DFT results

bare Mo(110) surface, F atom (in F4W; bonded to W, and to Mo of the surface; one of 3 alike) of the adsorbed product of the step WF5* → WF4* + F* (earlier: WF6 dissociates at its bond to F), adsorbed at a surface density of 0.89 × 10¹⁴ per cm² by PBEsol ΔSCF on r2SCAN+rVV10 geometries (remark: its lab check passed, but had no case like this; the product may have lower forms) => F 1s core-level binding energy relative to EF (calibrated against one experimental peak) 684.91 eV
beta-Si3N4, Re_Si, total spin moment of 1 μB in the -4 charge state and 2 μB in the -5 charge state, with a metastable structure in the -4 charge state by HSE06 (remark: one charge is never the lowest (negative U); a lower electronic state was found; an unsure charge correction; such energies were too low in their lab check) => vertical emission energy for recombination of a conduction band electron with the defect in charge state -4 0.69 eV, E_abs for electron photoemission to the conduction band from q = -5 (vertical) 1.99 eV, vertical PL energy, valence band hole captured by the defect at q = -5 3.78 eV, vertical hole photoionization energy of the defect in charge state -4 5.07 eV
gas-phase dissociative electron attachment e⁻ + ZrCpF2 → ZrCpF + F⁻ by B2GP-PLYP-D3(BJ)//ωB97X-D3(BJ) (remark: not checked against measurements) => reaction threshold energy from thermochemistry at 0 K 3.33 eV
In-Ga-O in the amorphous phase (In:Ga at. ratio 3:1), O atom (bonded to 2 In and 1 Ga; 2.61 Å from the defect) at interstitial H (charge -1; as H on metal; nearest metals In at 1.8 Å, In at 1.9 Å, Ga at 3.1 Å, In at 3.2 Å and In at 3.4 Å) by r2SCAN (remark: not checked against measurements; a learned potential made the glass; usually not the lowest form at this charge; includes a lasting rearrangement of the glass; without the cell's charged background, about 0.2 eV higher per unit of positive charge; with the core hole its sign may differ) => initial-state O 1s binding energy relative to the average for oxygen in the defect-free film -0.20 eV, initial-state chemical shift of the O 1s XPS binding energy from the same atom's defect-free value -0.06 eV